Computed values

ordered In0.125Al0.875N (Cm), Al-site Ce, chemically ordered alloy, 2a site, 4 N neighbors, mean bond length 1.91 Å by r2SCAN meta-GGA => shortest Ce–N separation, defect charge +1 2.17 Å, Ce off-site displacement, q = +1 0.06 Å, shortest Ce–N separation, defect charge 0 2.25 Å, Ce off-site displacement, q = 0 0.04 Å